Crystal & Space group & Case & Method & Remark & Result \\
\hline
hydroxylated (001) surface of anatase TiO$_{2}$, bearing 4.7 terminal OH groups per square nanometre & - & reaction O-TiBr3* + H2O → O-TiBr2(OH)* + HBr (co-reactant's ligand exchange; following O-H* + TiBr4 → O-TiBr3* + HBr; the grafted Ti is bonded to one O and one OH of the surface), in-plane supercell area 1.28 nm² & r2SCAN+rVV10 & the saddle covers only part of the step; the saddle may be that of another motion & ZPE correction to the activation barrier, relative to the adsorbed state -0.14 eV; ZPE(TS) − ZPE(separated reactants) -0.05 eV \\
non-crystalline Ga-Zn oxide of metal composition Ga:Zn = 1:2 & - & Zn atom (bonded to 4 O at 1.90 to 2.10 Å), no defects, quench #7 & LAK on r2SCAN geometries & such values missed their lab check; a learned potential made the glass; the sign means little, as η is near 1 & ⁶⁷Zn quadrupole coupling C_Q (eQV_zz/h) 19.4 MHz \\
amorphous In-Ga-Zn-O (In:Ga:Zn = 2:3:1) & - & O atom (neighbours Ga at 1.82 Å (which has 4 O), Ga at 1.83 Å (4 O), In at 2.32 Å (6 O)), no defects, quench #5, broadening = 1 eV, energy calibrated to expt. ZnO peak & LAK with a full core hole on r2SCAN geometries & such values missed their lab check; a learned potential made the glass & oxygen K-edge photoabsorption onset (defined by σ reaching 0.25 Mb) 532.49 eV; O K-edge XAS centroid (528–548 eV) 538.32 eV; O K-edge XAS peak position (1st of 3 peaks) 534.5 eV; photon energy of O K-edge absorption peak 2 of 3 536.7 eV; energy of the 3rd of 3 absorption maxima at the oxygen K edge 538.4 eV \\
amorphous In-Ga-Zn-O (In:Ga:Zn = 5:1:3) & - & O atom (bonded to 2 In and 1 Zn; 2.90 Å from the defect) at an O vacancy with one H 2.5 Å away (charge -1; as H on metal; the missing O was bonded to 2 In, 1 Ga and 1 Zn; the metals nearest to the vacant site are In at 1.8 Å, In at 1.9 Å, In at 2.7 Å, In at 3.3 Å and Ga at 3.6 Å) & r²SCAN & such values missed their lab check; a learned potential made the glass; it may ionize in a larger cell; metals trap two of the electrons, and in HSE06 such forms are almost never as stable as charge +1 & ¹⁷O C_Q 3.31 MHz; η$_{Q}$ 0.81 \\
AlCl3 adsorbed on Al/Ni-terminated NiAl(110) precovered with 22.4 Ni per nm² & - & 0.94 nm² cell & rev-vdW-DF2 & the surface itself rearranges; the program warned about an electronic state; the layer rearranges into a higher form than its reference, and a lower one may exist & shortest adsorbate-to-substrate Al–Ni bond distance 2.50 Å; shortest adsorbate-to-substrate Cl–Ni bond distance 2.17 Å; max. Al-Cl bond length (adsorbate) 2.30 Å \\
an N dangling bond (backed by two Si) near the interface of Si3N4 on Si(001) & - & 0.6 Å into the Si from interface 1 & HISS & one site in one model; the same calculation in HSE06 failed its lab check & defect level (0/-1) above E$_{V}$ of silicon 0.38 eV \\
bcc Mo Σ11 (332)[1-10] symmetric tilt grain boundary containing Pd & - & Mo substitutional site, 2.5 Å off the boundary plane, 1 solute/0.93 nm² & r²SCAN & this method missed its lab check & energy of the segregated solute minus that of the solute on a substitutional site in bulk Mo -0.87 eV \\
amorphous In-Ga-Zn-O (In:Ga:Zn = 4:1:1) & - & Zn atom (neighbours O at 1.91, 1.91 and 2.06 Å; H at 1.64 Å; nearest metal Ga at 3.01 Å; 1.64 Å from the defect) at an O vacancy with one H 2.6 Å away (charge -1; as H on metal; the missing O was bonded to 3 In and 1 Zn; the metals nearest to the vacant site are Ga at 1.7 Å, In at 1.7 Å, In at 2.5 Å, In at 2.9 Å and Zn at 3.2 Å) & r2SCAN ΔSCF & not checked against measurements; a learned potential made the glass; metals trap two of the electrons, and in HSE06 such forms are almost never as stable as charge +1; without the cell's charged background, about 0.2 eV higher per unit of positive charge & E$_{B}$(Zn 2p) − ⟨E$_{B}$(Zn 2p, defect-free film)⟩ -0.33 eV \\
reaction Co(acac)3* → Co(CH3C(O)CHC(CH2)O)(acac)2* + H* on Si-terminated CoSi2(111) precovered with 2.0 acac per nm² & - & 1.49 nm² cell, acac: acetylacetonate & harmonic transition-state theory on RPBE//rev-vdW-DF2 & may be too fast, as any rise to the separated fragments isn't counted; the reactant is unbound in this method, so this means little & decadic logarithm of the forward rate coefficient in s⁻¹ at 200 °C -7.8; decadic logarithm of the forward rate coefficient in s⁻¹ at 300 °C -4.4; decadic logarithm of the forward rate coefficient in s⁻¹ at 400 °C -2.0 \\
zinc-blende GaAs & F-43m & Si on Ga's site next to a vacancy of Ga, in its lowest form at each charge & DD-r2SCAN & - & charge-state transition level (-/2-) referenced to the VBM 0.53 eV; linear pressure coefficient of ε(-1/-2) − E$_{VBM}$ -5 meV/GPa; rate of change with pressure of E$_{C}$ − E$_{T}$ for the (-1/-2) level 119 meV/GPa \\
amorphous In-Ga-Zn oxide (In:Ga:Zn = 1:3:6) & - & O atom (bonded to 1 In, 1 Ga and 1 Zn at 1.84 to 2.10 Å), defect-free, quenched sample 7 & LAK on r2SCAN geometries & such values missed their lab check; a learned potential made the glass & ¹⁷O C_Q 4.40 MHz \\
the gas-phase protolysis PtHCl(CO)2 + H2 → PtH2(CO)2 + HCl & - & - & ωB97X-D3(BJ) & - & Δ‡S at 298 K and 1 bar (singlet PES, referenced to separated reactants) -115.0 J/(mol K); ΔZPE‡ (singlet, relative to separated reactants) 9.9 kJ mol⁻¹ \\
isolated W adatom on Ta(110) whose top layer contains Cr at a fraction of 1/4 & - & - & transition-state theory on r2SCAN+rVV10 with PBEsol's prefactor & not checked against measurements; the added element's arrangement is assumed; the prefactor is assumed, and may be tenfold off & site-exchange rate per path with a top-layer atom, 25 °C 5.9e-07 s⁻¹; site-exchange rate per path with a top-layer atom, 100 °C 0.0032 s⁻¹; site-exchange rate per path with a top-layer atom, 250 °C 56 s⁻¹; site-exchange rate per path with a top-layer atom, 400 °C 13000 s⁻¹ \\
monoclinic HfO2 & P21/c & W on Hf's site next to a vacancy of O, on the O site with 4 Hf neighbours at a mean 2.20 Å, net spin 1 μB at charge +1 and 2 μB at charge 0 & HISS + one-dimensional multiphonon theory with HSE06 coupling & other routes probably dominate; such values missed their lab check badly, and real capture can be far faster & direct multiphonon-emission cross section for conduction-band electron capture at 300 K, q = +1 5.5e-20 cm² \\
amorphous In-Zn oxide (In:Zn = 1:5) & - & In atom (bonded to 5 O at 2.10 to 2.19 Å), defect-free, quenched sample 4 & r2SCAN with semicore states & such values missed their lab check, which had only other elements; a learned potential made the glass & ¹¹⁵In nuclear quadrupole coupling constant (C_Q) 142 MHz \\
diamond cubic Si & Fd-3m & S on Si's site next to interstitial F, charge 0, spin 1/2, about Cs symmetry, nucleus: Si with 4 Si at 2.36 to 2.37 Å, 5.88 Å from the atom with the most spin, mean of 3 alike & HSE & probably depends on the cell's size; sensitive to the k-mesh; the isotropic part lacks core polarization & eigenvalue of A(²⁹Si) closest to zero -19.9 MHz; middle principal silicon-29 HFC value by magnitude -20.0 MHz; ²⁹Si A-tensor eigenvalue of greatest magnitude -20.9 MHz \\
pre-reaction complex of the gas-phase protolysis SnCl$_{4}$ + CH$_{3}$C(O)OH → Sn(CH$_{3}$C(O)O)Cl$_{3}$ + HCl & - & multiplicity: singlet & ωB97X-D3(BJ) & - & r(H–Cl) for the bond made in the reaction 2.17 Å; MBO(H–Cl) for the bond formed during the reaction 0.12 \\
ordered Hf$_{0.5}$Zr$_{0.5}$O$_{2}$ & Pc, monoclinic & yttrium substitutional on zirconium, μ$_{tot}$(q = 0) = 1 μB, μ$_{tot}$(q = -1) = 0 μB & r²SCAN & the same atoms are lower as another defect; such values missed their lab check & energy of the effective phonon mode at charge 0, 1D configuration coordinate for the 0/-1 transition 21 meV; lattice relaxation energy in charge state -1, starting from the relaxed structure of charge state 0 0.87 eV; electron–phonon coupling strength (Huang–Rhys factor) in charge state -1, from the geometry of charge state 0 23; energy of the effective phonon mode at charge -1, 1D configuration coordinate for the 0/-1 transition 30 meV; free-to-bound emission linewidth at 0 K (electron capture in charge state 0) 0.52 eV \\
one Pb adatom on a single-layer h-BN sheet & - & - & transition-state theory on r2SCAN+rVV10 & this method missed its lab check on barriers; only a scale, as the barrier is under 3 kT & per-path rate constant for hopping in the lowest-barrier direction at 400 °C 1.1e+11 s⁻¹ \\
gaseous GaFBr & - & name: bromofluorogallium & binary-encounter-Bethe (BEB) theory on G0W0 levels//ωB97X-D3(BJ) & not checked against measurements & total EI cross section (10 eV) 0.0355 Å²; total EI cross section (12 eV) 0.344 Å²; total EI cross section (15 eV) 1.42 Å²; total EI cross section (20 eV) 3.30 Å²; total EI cross section (30 eV) 5.68 Å²; total EI cross section (50 eV) 7.66 Å² \\
reaction Mo(C6H6)* → Mo(cyclo[CCHCHCHCHCH])* + H* on Si-terminated Mo5Si3(110) & - & - & r2SCAN+rVV10//rev-vdW-DF2 & this method puts whole depositions too far uphill & reaction energy with each species adsorbed separately 0.72 eV \\
the aqueous conversion of [Ce(C3H2O4)2(OH)(H2O)2]²⁻ (distorted pentagonal bipyramidal, doublet, ligand bound by 4 carboxyl O) to [Ce(C3H2O4)2(OH)(H2O)3]²⁻ (dodecahedral, doublet, ligand bound by 4 carboxyl O) & - & balanced by liquid water; ligand, in any protonation state: malonate & LC-ωPBE-D3(BJ)/SMD//B3LYP-D4 with no outer waters & not checked against measurements & standard Gibbs free energy change at 25 °C 13.0 kJ mol⁻¹ \\
gas-phase protolysis Pt(CH3)2(cod) + (CH3)2NNH2 → Pt(CH3N(CH3)NH)(CH3)(cod) + CH4 & - & cod: 1,5-cyclooctadiene & ωB97M-V//ωB97X-D3(BJ) & - & Eckart tunnelling correction κ for the highest-energy TS at 100 °C 9.5; Eckart tunnelling correction κ for the highest-energy TS at 200 °C 3.2; Eckart tunnelling correction κ for the highest-energy TS at 300 °C 2.1; Eckart tunnelling correction κ for the highest-energy TS at 400 °C 1.7 \\
non-crystalline In-Ga oxide of metal composition In:Ga = 1:5 & - & O atom (bonded to 1 In and 2 Ga; to 2 In and 1 Ga without the defect; 2.70 Å from the defect) at interstitial H (charge -1; as H on metal; nearest metals In at 1.8 Å, Ga at 2.5 Å, Ga at 2.7 Å, Ga at 2.9 Å and Ga at 3.0 Å) & LAK on r2SCAN geometries & such values missed their lab check; a learned potential made the glass; usually not the lowest form at this charge & ¹⁷O C_Q 3.16 MHz \\
single Hf_Si defect in the first atomic layer of TiSi(210) (Si/Ti termination) & - & b < c < a setting & r2SCAN+rVV10 on rescaled rev-vdW-DF2 geometries & the same calculation in rev-vdW-DF2 missed its lab check on pure metals & substitution energy E$_{sub}$ (Hf on the Si site, elemental solid reference states) 2.97 eV; segregation energy relative to the equivalent site 5.0 Å below the surface (negative if this site is favored) -0.73 eV \\
*TiF$_{4}$ + *H → *TiF$_{3}$ + *HF on the mixed Si/Ti-terminated Ti$_{5}$Si$_{3}$(0001) surface & - & - & RPBE//rev-vdW-DF2 & the program warned about an electronic state & reaction barrier referenced to the separately adsorbed reactants 2.70 eV \\
reaction Hf(N(CH$_{3}$)$_{2}$)4(g) + SiHCl$_{3}$(g) → Hf(N(CH$_{3}$)$_{2}$)3(SiCl$_{3}$)(g) + HN(CH$_{3}$)$_{2}$(g) & - & - & ωB97X-D3(BJ) & - & Δ‡S at 298 K and 1 bar (singlet PES, referenced to separated reactants) -178.4 J/(mol K); ΔZPE‡ (singlet, relative to separated reactants) -0.6 kJ mol⁻¹ \\
the reaction Hf(NH3)Br4* → Hf(HBr)(NH2)Br3* on Hf/N-terminated HfN(100) & - & - & harmonic transition-state theory on RPBE//rev-vdW-DF2 & - & decadic logarithm of the forward rate coefficient in s⁻¹ at 200 °C -2.5; decadic logarithm of the forward rate coefficient in s⁻¹ at 300 °C 0.2; decadic logarithm of the forward rate coefficient in s⁻¹ at 400 °C 2.1; log10 k$_{r}$ (s⁻¹) for the reverse reaction at 300 °C 11.7 \\
the aqueous cleavage of the Sn-O bond of Sn(OH)3-OZn(OH)(H2O)2 (a cluster model of an oxide of In, Ga, Zn or Sn, such as IGZO or ITO) by H2O2 (keeping its O-O bond) & - & 3 further explicit waters, etchant at 1 mol/L, a path on which the metal first binds the new group & r2SCAN-D4/SMD//B3LYP-D4 & this method missed its lab check; the metal has fewer neighbors than in many solids, so may react far more easily than its film; the metal may hold too few waters; ωB97M-V's barriers on metals are below measured ones; forms with a further bridge, which can be much lower, were left out & free energy of activation ΔG$_{act}$ (25 °C, max. rise from reactants or any prior minimum) 48.6 kJ mol⁻¹; log₁₀(k$_{TST}$/s⁻¹) per bond (25 °C, [etchant] = 1 M) 4.3 \\
amorphous InGaZnO$_{4}$ with a surface OH density of 6.9 nm⁻² & - & band of the bend of OH bonded to Ga and In (the higher in wavenumber of 2 such; one mode per cell) at the reacting site before the step O-MoO2Cl* + H2O → O-MoO2(OH)* + HCl (earlier: MoO2Cl2 binds at O-H and loses Cl as HCl), 1.2 nm² per periodic cell & rev-vdW-DF2 & not checked against measurements; one small patch, and a learned potential made the glass & absolute IR intensity A per cell (E-field perpendicular to the surface) 0.3 km/mol \\
amorphous SiO2 with 4.1 OH per nm² & - & etch step (*O)2SiCl2 + Cl2(g) → (*O)SiCl3 + *OCl (Cl2 breaking the Si-O back bond; once the site has reacted with 1 HCl), at the Si that starts bonded to O at 1.60, O at 1.61, Cl at 2.03 and Cl at 2.04 Å, whose 1.61 Å bond breaks, 1.45 nm² cell & r2SCAN+rVV10 & one patch of a glass that a learned potential made; one site of one small amorphous model; the surface is metastable, as it has a lower form & change in zero-point energy upon adsorption, before reaction 0.02 eV; zero-point energy correction to the reaction energy relative to the separated reactants 0.00 eV \\
Ti(0001) (clean surface) & - & N atom (in C4H10NSi; bonded to 2 C and Si) of reacted SiMe2(NMe2)2 (split into C4H10NSi (on Ti), 2 × H (on Ti) and C2H6N (on Ti)), surface coverage 0.84 nm⁻² & RPBE ΔSCF on r2SCAN+rVV10 geometries & not checked against measurements; other products may be lower; the hole is probably overscreened in this small cell & work-function-corrected N 1s BE shift (adsorbate-free surface Φ added) relative to N bonded to 2 C and Si in gas-phase Me2Si(NMe2)2 -0.42 eV \\